DFT results

Q: What does r2SCAN+rVV10 give for RbSb (P2₁2₁2₁)?
A: The ρ_calc is 4.11 g cm⁻³, the energy relative to the most stable decomposition products is -41 meV per atom and the crystal binding energy relative to isolated atoms is 2.38 eV atom⁻¹.
As measured, RbSb (P212121) has a density of 4.08 g/cm³ (X-ray).

Task: estimate the PBE result for calcium sulphate (I4₁/amd).
Answer: ρ_calc 2.92 g cm⁻³, energy relative to the most stable decomposition products 23 meV per atom and crystal binding energy relative to isolated atoms 5.07 eV atom⁻¹
Experiment gives CaSO4 (Cmcm) a cohesive energy of 2887.8 kJ/mol (298 K, enthalpy of atomisation at 298.15 K). Experiment gives CaSO4 (anhydrite, Cmcm) a density of 2.963 g/cm³ (calculated from X-ray cell).

Q: What does r²SCAN give for LiBaInSb₂ (P3m1) (non-spin-polarized)?
A: The ρ_calc is 5.13 g cm⁻³, the crystal binding energy relative to isolated atoms is 3.03 eV atom⁻¹ and the total density of states (TDOS) at E_F is 0.02 per eV per atom.

Q: What does r²SCAN give for Sc2Ni3CuSi4 (P-4m2)?
A: The ρ_calc is 5.28 g cm⁻³, the energy relative to the most stable decomposition products is 1 meV per atom, the crystal binding energy relative to isolated atoms is 5.19 eV atom⁻¹ and the total density of states (TDOS) at E_F is 0.47 per eV per atom.

Q: What does r²SCAN give for MgPt (P2₁3)?
A: The ρ_calc is 11.36 g cm⁻³, the energy relative to the most stable decomposition products is 162 meV per atom, the crystal binding energy relative to isolated atoms is 4.45 eV atom⁻¹ and the total density of states (TDOS) at E_F is 0.38 per eV per atom.

Q: What does r²SCAN give for Cu₂TeS₃ (Cc)?
A: The ρ_calc is 4.82 g cm⁻³, the energy relative to the most stable decomposition products is 52 meV per atom and the crystal binding energy relative to isolated atoms is 3.29 eV atom⁻¹.

Task: estimate the r²SCAN result for Co₃VSe₄ (R3m).
Answer: ρ_calc 5.41 g cm⁻³ and crystal binding energy relative to isolated atoms 4.10 eV atom⁻¹

Task: estimate the r²SCAN result for rubidium peroxide (Immm).
Answer: ρ_calc 3.81 g cm⁻³, energy relative to the most stable decomposition products -93 meV per atom and crystal binding energy relative to isolated atoms 2.92 eV atom⁻¹
When it is measured, the density is 3.8 g/cm³.

Q: What does r²SCAN give for CuFe₃Cr₂S₈ (Imm2)?
A: The ρ_calc is 4.04 g cm⁻³, the energy relative to the most stable decomposition products is 41 meV per atom, the crystal binding energy relative to isolated atoms is 4.16 eV atom⁻¹ and the total density of states (TDOS) at E_F is 0.33 per eV per atom.

Task: estimate the r²SCAN result for magnesium hydride (Fm-3m).
Answer: ρ_calc 1.65 g cm⁻³, crystal binding energy relative to isolated atoms 2.28 eV atom⁻¹ and total density of states (TDOS) at E_F 0.058 per eV per atom
In experiments on MgH2 (P42/mnm), the cohesive energy is 2.27 eV per atom. In experiments on MgH2 (tetragonal, P42/mnm), the density is 1.45 g/cm³ (298 K).

Q: What does r²SCAN give for CsCuSe₄ (P2₁)?
A: The ρ_calc is 4.50 g cm⁻³ and the crystal binding energy relative to isolated atoms is 2.93 eV atom⁻¹.

Task: estimate the r2SCAN+rVV10 result for AgSbP2S6 (P-31c).
Answer: ρ_calc 3.56 g cm⁻³ and crystal binding energy relative to isolated atoms 3.44 eV atom⁻¹